formula	symmetry	method	result	measured
LaCoO3	R-3c, no. 167	r2SCAN meta-GGA	D_calc 7.41 g/cc	density 7280 kg/m³ (298 K, from lattice constants)
RhH2	Fm-3m	DFT (PBEsol)	volume per atom 7 Å3/atom	-